First-principles data

HfPtS3Se (No. 8) / rVV10 (remark: doubtful: the gap is so narrow that the bands may be inverted) / hole eff. mass (directional harmonic avg.): 0.504 m₀
Zn4SSeTe2 (No. 156) / HSE06 / calculated direct band gap: 1.448 eV
magnesium germanium diphosphide (MgGeP2) (No. 122), at 1.5 GPa / HSE06 / calculated Eg: 2.05 eV; vs lab value: MgGeP2 (sphalerite, F-43m) at ambient pressure: band gap = 2.0 eV
TaPt2SSe5 (P3m1), +1.6% biaxial strain in the (0001) plane / r2SCAN+D3(BJ) / strain component in the direction normal to (0001): -2.256 %
lithium antimony hexafluoride (LiSbF6) (No. 225) / r2SCAN / me*: 0.99 m₀
Ag2InGaO4 (R-3m), 1 + 1 superlattice / PET-OMAD-S+D3(BJ) (machine-learned potential) / average κL at 300 K: 13.11 W/(m K) / basal-plane (⊥ c) lattice thermal conductivity at T = 300 K: 13.09 W/(m K) / κph ∥ c at 300 K: 13.16 W/(m K) / direction-averaged lattice contribution to the thermal conductivity at 300 K with every element isotopically pure: 13.21 W/(m K)
Li2GaVO4 (I-4) / TASK / highest spin magnetic moment among all atomic sites: 1.952 μB
BaMgAl3 (I-4m2) / optB88-vdW / V/N: 25.5 Å³/atom